First-principles data

Q: What does r2SCAN ΔSCF on r2SCAN+rVV10 geometries give for a surface N atom (bonded to 2 Si, and to Si of the adsorbate; 0.1 Å below the adsorbate-free surface's top heavy atom; one of 2 alike) beside intact adsorbed Si2Cl6 on bare β-Si3N4(0001) (coverage 0.67 per nm²) (remark: its lab check passed, but had no case like this; the surface is metastable, as it has a lower form; partly dissociated, with a bond stretched by over 18%; at best metastable, as a reacted form is lower)?
A: The binding energy Eb of the nitrogen 1s level with respect to the vacuum level of the surface without adsorbates (calibrated to one measured line) is 402.81 eV, the N 1s relative binding energy (substrate line set to zero) is 0.18 eV, the N 1s BE shift from the substrate line (initial-state part only) is 0.46 eV and the N 1s final-state shift vs. the substrate line is -0.28 eV.

Q: What does HSE06 ΔSCF on r2SCAN+rVV10 geometries give for an N atom (bonded to 2 H and C, and to Al of the surface; donating an H bond to O) of intact adsorbed (3-aminopropyl)triethoxysilane on amorphous Al2O3 surface at a coverage of 7.2 OH per nm² (coverage 0.45 × 10¹⁴ cm⁻²) (remark: its lab check passed, but had no case like this; one small patch, and a learned potential made the glass; the surface is metastable, as it has a lower form)?
A: The binding energy Eb of the nitrogen 1s level with respect to the vacuum level of the surface without adsorbates (calibrated to one measured line) is 405.30 eV.

Q: What does r2SCAN ΔSCF on r2SCAN+rVV10 geometries give for an N atom (bonded to 2 C and Sn; one of 2 alike) of intact adsorbed Sn(NMe2)4 on bare (-111) surface of monoclinic HfO2 (coverage 0.76 × 10¹⁴ cm⁻²) (remark: its lab check passed, but had no case like this)?
A: The binding energy Eb of the nitrogen 1s level with respect to the vacuum level of the surface without adsorbates (calibrated to one measured line) is 402.44 eV.

Q: What does PBEsol ΔSCF on r2SCAN+rVV10 geometries give for an N atom (in C8H17FeN2; bonded to 2 C and Fe; accepting an H bond from O; one of 2 alike) of the adsorbed product of the step O-H* + Fe(iPr-amd)2 → O-Fe(iPr-amd)* + HiPr-amd (iPr-amd = N,N'-diisopropylacetamidinato) on silanol-terminated SiO2 (α-cristobalite, (101) face) with 4.9 single ≡Si–OH sites per nm² (coverage 0.61 × 10¹⁴ cm⁻²) (remark: its lab check passed, but had no case like this; the product may have lower forms; less sure, as electrons probably drifted into a level that the hole pulls down)?
A: The binding energy Eb of the nitrogen 1s level with respect to the vacuum level of the surface without adsorbates (calibrated to one measured line) is 403.36 eV.

Q: What does r2SCAN ΔSCF on r2SCAN+rVV10 geometries give for an N atom (in C7H10NZr; bonded to 2 C and Zr, and to Zr of the surface) of the adsorbed product of the step O-Zr(C5H5)(NMe2)2* → O-Zr(C5H5)(NMeCH2)* + HNMe2 (earlier: ZrCp(NMe2)3 binds at O-H and loses NMe2 as HNMe2) on hydroxylated m-ZrO2(-111) slab with 4.5 bridge-bonded OH per nm² of surface (coverage 0.75 × 10¹⁴ cm⁻²) (remark: its lab check passed, but had no case like this; the product may have lower forms)?
A: The binding energy Eb of the nitrogen 1s level with respect to the vacuum level of the surface without adsorbates (calibrated to one measured line) is 402.23 eV.